When La₂RhIr₃ (R3̄m) is calculated with r2SCAN, the C11 is 272 GPa, the C12 is 143 GPa, the C13 is 123 GPa, the C33 is 266 GPa, the C44 is 56.0 GPa and the C14 is 13.9 GPa.
We ran r2SCAN on NiGe (P4/nmm) and found that its C11 is 162 GPa, its C12 is 144 GPa, its C13 is 107 GPa, its C33 is 347 GPa, its C44 is 78.4 GPa and its C66 is 97.9 GPa.
We ran r2SCAN on Tl₂Cr₂O₇ (P1̄) and found that its C44 is 4.7 GPa, its C55 is 5.2 GPa, its C66 is 9.9 GPa, its C14 is -3.2 GPa, its C15 is -0.6 GPa and its C16 is 5.5 GPa.
When La3Rh2 (R-3c) is calculated with r2SCAN, the C11 is 70.2 GPa, the C12 is 41.4 GPa, the C13 is 37.8 GPa, the C33 is 74.7 GPa, the C44 is 18.4 GPa and the C14 is -0.3 GPa.
We ran r2SCAN on Bi₃GaO₆ (P2₁/c) and found that its C44 is 46.0 GPa, its C55 is 66.7 GPa, its C66 is 49.4 GPa, its C15 is -9.0 GPa, its C25 is -5.3 GPa and its C35 is 23.4 GPa.
When Pt₃AlO₈ (R3̄m) is calculated with r2SCAN+rVV10, the C11 is 345 GPa, the C12 is 105 GPa, the C13 is 35.2 GPa, the C33 is 56.3 GPa, the C44 is 15.7 GPa and the C14 is 5.9 GPa.
When Hf3NiPd2GaAl2 (Amm2) is calculated with r2SCAN, the C44 is 79.5 GPa, the C55 is 101 GPa and the C66 is 101 GPa.
We ran r2SCAN on ScRuPdIn (F4̄3m) and found that its C11 is 214 GPa, its C12 is 123 GPa and its C44 is 83.6 GPa.